Computed values

Formula & Symmetry & Case & Functional & Remark & Result \\
\hline
beta-Si3N4 & - & silicon-site iridium, charge -1, spin 1, about Cs symmetry, nucleus: Si with 4 N at 1.66 to 1.73 Å, 3.17 Å from the atom with the most spin & r2SCAN on HSE06 geometries & the ground state is unsure; the isotropic part lacks core polarization & isotropic ²⁹Si hyperfine coupling a -2.65 MHz; axial ²⁹Si hyperfine coupling b (A∥ = a + 2b) 0.69 MHz \\
a-Ga-Zn-O (cation ratio Ga:Zn = 5:1) & - & Ga atom (with a share of the trapped electrons; neighbours O at 1.84, 1.91 and 1.95 Å; nearest metal Ga at 2.39 Å; 2.47 Å from the defect) at interstitial H (charge -1; as a hydroxyl; nearest metals Ga at 2.3 Å, Ga at 2.5 Å, Ga at 2.6 Å, Zn at 2.7 Å and Ga at 2.9 Å) & r2SCAN meta-GGA & a learned potential made the glass; metals trap two of the electrons & gain of s electrons in the atom's sphere (relative to the same atom without the defect) 0.17 \\
the reaction SiH4* + F* → SiH3* + HF* on Mo(321) precovered with 10.8 F per nm² & - & 1.11 nm² cell & harmonic transition-state theory on optB88-vdW//rev-vdW-DF2 & the same calculation in rev-vdW-DF2 missed its lab check on clean surfaces' barriers; the layer rearranges into a higher form than its reference, and a lower one may exist; an adsorbed state may be short-lived; it may split as it lands & log10 of the forward rate constant in s⁻¹ (200 °C, per site at unit coverages) -0.9; log10 of the forward rate constant in s⁻¹ (300 °C, per site at unit coverages) 1.7; log10 of the forward rate constant in s⁻¹ (400 °C, per site at unit coverages) 3.6 \\
reduced-density amorphous InGaZnO4 (ρ = 4.75 g cm⁻³) & - & hydroxyl's H at interstitial H (charge +1) & r2SCAN meta-GGA & such values missed their lab check, which had only other elements; a learned potential made the glass; some sites aren't minima in HSE06; some sites include a lasting rearrangement of the glass & size of the quadrupole coupling C_Q of ²H (mean over the 4 sites where its O is bonded to 1 In, 1 Ga and 1 Zn) 0.263 MHz \\
bare tetragonal SrTiO3(001), TiO2-ended & - & ordered monolayer of the sulfonic acid C18H38O3S (R-SO3H → RSO3* + H*, R = octadecyl, H* on a surface anion), 3.3 molecules per nm², 1 per cell & optB88-vdW on rev-vdW-DF2 geometries & not checked against measurements & reaction energy per molecule (from the uncoated surface and the gas, negative if favourable) -4.94 eV \\
H-covered Si(001)-(2×1) with unrebonded SB step edges, apart from the reacting sites & - & reaction SiCl3* + H* → SiCl2* + HCl(g) (elimination from an adsorbed fragment; the group's Cl leaves with the other site's H) at two neighbouring atoms of a step's edge (Si-SiCl3 and Si-H), 4.73 nm² surface cell & rev-vdW-DF2//r2SCAN+rVV10 & not checked against measurements; a lower path may exist; the path's product lies well above the lowest & reverse barrier (from the adsorbed products) 0.47 eV \\
4H-SiC & P6_3mc & silicon-site arsenic complexed with silicon-site vanadium, 4H polytype, charge 0, spin 1, on the hexagonal site of Si and the quasi-cubic site of Si, about Cs symmetry, nucleus: C with 2 Si at 1.86 Å, 1 As at 1.89 Å and 1 V at 2.07 Å, 2.07 Å from the atom with the most spin & HSE06 hybrid DFT & - & principal ¹³C hyperfine value (smallest in size) -13.2 MHz; principal ¹³C hyperfine value (middle in size) -15.4 MHz; principal ¹³C hyperfine value (largest in size) -16.2 MHz; core-polarization part of the isotropic ¹³C hyperfine coupling 1.74 MHz \\
rutile GeO2 & - & arsenic-vacancy pair (As_{Ge}–V_{O}), charge 0, spin 1/2, about Cs symmetry, nucleus: O with 3 Ge at 1.85 to 1.94 Å, 1.94 Å from the atom with the most spin & r2SCAN on HSE06 geometries & this charge is never the stable one & quadrupole coupling eQVzz/h of ¹⁷O 7.58 MHz; net spin on the atom (in its Voronoi cell) 0.067 electrons \\
thermal ALD of CuAl2 on Al/Cu-terminated θ-CuAl2(101) from [Cu(Me-amd)]2, then Al(CH3)3 & - & doses: 10 Pa for 2 s then 100 Pa for 10 s, with 5 s purges, Me-amd: N,N'-dimethylacetamidinate & a mean-field microkinetic model on r2SCAN+rVV10//rev-vdW-DF2 (worse than guessing on published processes) & this model missed its lab check; growth from the precursor alone may be false; the precursor already loosens a ligand as it lands; the model has no sink for the precursor's carbon, so any that stays limits growth; saturation is unsure, as dense layers rebuild the surface; the cycles deposit an excess of the co-reactant's metal, off the film's composition, with solid C favoured; the co-reactant alone keeps depositing its own metal & net Al growth per cycle (400 °C) 69 atoms/nm²; net Cu growth per cycle (400 °C) 3.4 atoms/nm² \\
chlorine-passivated Si0.5Ge0.5(100)-2×1 surface with a single Cl bonded to every dimer atom & - & etch step (*Ge)2GeCl2 + HCl(g) → (*Ge)GeCl3 + *GeH (HCl breaking the Ge-Ge back bond; once the site has reacted with 1 HCl), central Ge, starting bonds to Cl/Cl/Ge/Ge = 2.17/2.18/2.45/2.46 Å, dissociation of the 2.46 Å bond, 1.22 nm² per cell & r2SCAN+rVV10 & includes the strain of a crowded layer; one random arrangement of the alloy & zero-point correction to the activation barrier (from the adsorbed state) -0.04 eV; zero-point correction to the transition-state energy (relative to the separated reactants) -0.02 eV; zero-point correction to the adsorption energy before reaction 0.02 eV; zero-point correction to the reaction energy (from the separated reactants to the product) 0.06 eV \\
HfSiO4 & I4_1/amd & hafnium-site manganese, charge 0, spin 3/2, about C2v symmetry, nucleus: O with 1 Si at 1.65 Å, 1 Mn at 1.92 Å and 1 Hf at 2.37 Å, 1.92 Å from the atom with the most spin, mean of 2 alike & HSE06 hybrid DFT & - & isotropic ¹⁷O hyperfine coupling a 2.79 MHz; axial ¹⁷O hyperfine coupling b (A∥ = a + 2b) 3.19 MHz; quadrupole coupling eQVzz/h of ¹⁷O -5.44 MHz; field-gradient asymmetry η 0.83; net spin on the atom (in its Voronoi cell) -0.004 electrons; net s spin on the atom (in its PAW sphere) -0.002 electrons \\
gas-phase ligand-exchange reaction TaF5 + GeH4 → TaHF4 + GeH3F & - & - & transition-state theory with Eckart tunneling on ωB97M-V//ωB97X-D3(BJ) & not checked against measurements & log10 of the reaction probability per collision (100 °C, high-pressure limit) -16.6; log10 of the reaction probability per collision (200 °C, high-pressure limit) -13.8; log10 of the reaction probability per collision (300 °C, high-pressure limit) -11.9; log10 of the reaction probability per collision (400 °C, high-pressure limit) -10.6 \\